Calculated properties

Crystal  Symmetry  System  Theory  Remark  Result
Sn5Ge2Si5  Pmm2  -  PET-MAD-S 1.6 (machine-learned potential)  without LO-TO splitting  ω_max(Γ) 423 1/cm
cubic Li₂S  -  (110)-plane biaxial strain: +1.2%  r²SCAN  -  elastic strain energy 1.155 meV atom⁻¹; average in-plane stress (tensile positive) 1.134 GPa
hexagonal SnMoS₄  No. 187  +1.5% [0001] uniaxial strain  PBE+D3(BJ)  without LO-TO splitting  ω_max(Γ) 426 1/cm
orthorhombic Fe₂Co₃Pt  No. 65  -1% [001] uniaxial strain  EAM (force field)  -  elastic strain energy 0.353 meV atom⁻¹; tension-positive uniaxial stress -0.990 GPa
rhombohedral AgNO₃  No. 160  -  PBE+D3(BJ)  -  computed electronic band gap 1.72 eV
orthorhombic FeNi₂Pt  No. 47  -  PET-OMat-S (machine-learned potential)  -  K0 188 GPa
WMoS4  -  sheet, +3.2% uniaxial strain along a shortest lattice vector  PBEsol  -  cell parameter a 3.245 Å; unit cell dimension b 5.406 Å; average nearest-neighbour interatomic distance 2.385 Å; vertical height h between the lowest and highest atoms 3.097 Å; shortest Mo–X distance (X in the first shell) 2.389 Å; longest Mo bond length in the first coordination shell 2.411 Å
orthorhombic Y₂PF₃  No. 65  -  rVV10  -  effective mass of electrons 0.81 m_e
trigonal Mg₃SSeTe  No. 156  at 2 GPa  PBE  -  computed min. direct gap 1.490 eV
trigonal Hf₂ZrO₆  No. 164  -  PBEsol  -  average volume per atom 10.7 Å3/atom
monoclinic Nb₄AlN₅  No. 12  -  r²SCAN  -  average volume per atom 10.3 Å3/atom
monoclinic YScIn₂N₄  No. 8  [001], [010] shear strain component = +4.5%  optB88-vdW  doubtful  hole effective mass mh* harmonically averaged over directions 0.598 m_e
rhombohedral YLu₂AlN₄  No. 160  -  r²SCAN+SOC  -  hole effective mass mh* harmonically averaged over directions 0.398 m_e
antifluorite K₂Se  -  +3% biaxial (001) strain at constant perpendicular cell length  GW (G0W0 from PBE)  -  computed min. direct gap 3.736 eV
KEuPd5Cu5  Cmm2  -  PBE  -  max. atomic spin moment ms 6.947 μ_B
tetragonal Ca₃LaGe₈  No. 115  -  PBE  -  computed electronic band gap 0.00 eV
monoclinic SiGe₅N₈  No. 6  (001)-plane biaxial strain: -0.8%  PBE  -  average volume per atom 12.4 Å3/atom
K2Be2AsBi  P-6m2  -  PBEsol  -  K0 34 GPa
CoNiB  Ima2  +0.8% biaxial strain in the (001) plane  PBEsol  -  density of states within about 0.2 eV of the Fermi energy 1.019 states/eV per atom; near-EF spin polarization -28.11 %; max. atomic spin moment ms 0.287 μ_B; elastic strain energy 1.461 meV atom⁻¹; average in-plane stress (tensile positive) 3.410 GPa
Ti2SiGe  Pmmm  +1.2% biaxial strain in the (100) plane  LDA  -  average volume per atom 14.7 Å3/atom
rhombohedral Al₈P₃NAs₄  No. 160  -  PBEsol  doubtful: the result may have an error that comes from the set-up or the analysis  avg. 1NN shell distance (Al site) 2.305 Å
rhombohedral Ru₄GeSi₃  No. 146  (0001)-plane biaxial strain: -2%  PBEsol  -  average volume per atom 12.9 Å3/atom
tetragonal GaAlSb₂  No. 115  -  GLLB-SC  -  computed min. direct gap 0.975 eV
rhombohedral Ni₆MoO₁₂  No. 148  -  PBE+U  -  max. atomic spin moment ms 1.510 μ_B